First-principles data

We ran PBEsol+D3 on a (001)-oriented K2HgTe2 surface [C2/m, No. 12] (8.4 Å thick film) and found that its IP is 4.04 eV.

We ran DFT (PBEsol) on a (110) film of Pb3S2I2 (about 12 Å thick (on the ordered crystal's own axes)) and found that its IP is 5.36 eV.

When a (11-20)-oriented Cd4S3Te surface [R3m, No. 160] (10.6 Å thick film) is calculated with DFT (PBEsol), the IP is 5.44 eV.

We ran r²SCAN+rVV10 on a (11-20)-oriented Rb2LiCoCl6 surface [P-3m1, No. 164] (6.8 Å thick film) and found that its IP is 6.51 eV.

When a (110)-oriented La2AsSb surface [P4/mmm, No. 123] (12.6 Å thick film) is calculated with HISS+SOC (remark: doubtful: this k-mesh is coarse for a metal), the IP is 4.04 eV.

When a (010)-oriented P4N6O surface [Pnnm, No. 58] (6.9 Å thick film) is calculated with DFT (PBEsol), the IP is 6.65 eV.

We ran r²SCAN+rVV10 on a (100)-oriented ScTaCo2Bi2 surface [Pmn2_1, No. 31] (4.3 Å thick film) and found that its IP is 4.14 eV.

When a (100)-oriented RbSrCl2Br surface [P4/mbm, No. 127] (3.8 Å thick film) is calculated with WC, the IP is 5.98 eV.

When the (11-20) surface of CdZn4S2Se3 [R3m] (4.0 Å film) is calculated with DFT-LDA, the IP is 6.03 eV.

We ran HISS on the (101) surface of Ag2HgBr4 [I-42m] (16.1 Å film) and found that its IP is 7.82 eV.

We ran vdW-DF-C09 on a (100)-oriented In3PAs2 surface [Imm2, No. 44] (4.3 Å thick film) and found that its IP is 5.22 eV.

When a (001)-oriented perovskite InCrO3 surface (5.2 Å thick film) is calculated with r²SCAN+rVV10 (remark: not the ground state), the IP is 5.21 eV.

When a (110)-oriented La3NPBi surface [P2_1/m, No. 11] (7.7 Å thick film) is calculated with r2SCAN meta-GGA, the IP is 3.56 eV.

When a (110) film of Cs2Ga2As2O (about 8 Å thick (on the ordered crystal's own axes), with K for the outermost Cs) is calculated with DFT (PBEsol), the IP is 3.48 eV.

When the (010) surface of CsLiCd3O4 [Cm] (7.5 Å film) is calculated with DFT (PBEsol), the IP is 4.70 eV.

We ran HISS on a (010)-oriented ScBi2AlO6 surface [P2_1/c, No. 14] (5.6 Å thick film) and found that its IP is 6.28 eV.

When the (100) surface of Cs2CaI4 [I4/mmm] (9.1 Å film) is calculated with HSE06 hybrid DFT, the IP is 5.92 eV.

We ran r2SCAN meta-GGA on a (11-20)-oriented Ce2N2Se surface [P-3m1, No. 164] (3.9 Å thick film) and found that its IP is 4.58 eV.

When a (010)-oriented Ga3Al2As3Sb2 surface [Cm, No. 8] (8.3 Å thick film) is calculated with r2SCAN meta-GGA, the IP is 5.14 eV.

When a sheet of Ge3AsP2 [C2/m, No. 12] (1-layer slab) is calculated with HSE06+D3(BJ), the IP is 6.00 eV.

When the (11-20) surface of Ca2H3Br [P-3m1] (11.6 Å film) is calculated with r2SCAN meta-GGA, the IP is 3.57 eV.

When a (11-20)-oriented SrMg2P2 surface [P-3m1, No. 164] (12.8 Å thick film) is calculated with DFT (PBEsol), the IP is 4.32 eV.

We ran r2SCAN meta-GGA on a (100)-oriented InAlS2 surface [C2, No. 5] (15.0 Å thick film) (remark: doubtful: this method may have relaxed the cell to another structure than the given one) and found that its IP is 4.49 eV.

When a sheet of AsSeCl is calculated with DFT-LDA (remark: doubtful), the IP is 5.90 eV.